First-principles data

formula & space group & functional & remark & E$_{f}$ [eV atom⁻¹] \\
\hline
Ti5In & Amm2 & vdW-DF & doubtful: it includes the strain energy of another functional's geometry & 0.02 \\
RhRuCaC$_{2}$ & I$\bar{4}$m2 & r2SCAN meta-GGA & - & 0.02 \\